Within r²SCAN, Sc<sub>8</sub>MgC<sub>5</sub> (space group C2/m) is found to have a net spin moment of 0.0 μ_B/atom.

TiV<sub>2</sub>B<sub>6</sub> (space group P6/mmm) was studied in r²SCAN, where its net spin moment equals 0.0 μ_B/atom.

Within r2SCAN+rVV10, Zn2SiO4 (space group I-42d) is found to have a net spin moment of 0.0 μ_B/atom.

Ba2Fe2O7 (space group R3m) was studied in r²SCAN (remark: the magnetic order is undecided), where its net spin moment equals 0.0 μ_B/atom.

Within r²SCAN, Tc<sub>5</sub>Co<sub>6</sub>Al (space group Cmmm) is found to have a net spin moment of 1.3 μ_B/atom.

Pd<sub>5</sub>Si (space group C2/m) was studied in r²SCAN, where its net spin moment equals 0.0 μ_B/atom.

Mg2Pd5Cu (space group Pbam) was studied in r²SCAN, where its net spin moment equals 0.0 μ_B/atom.

Au2Ga2Sn (space group P63/mmc) was studied in r²SCAN, where its net spin moment equals 0.0 μ_B/atom.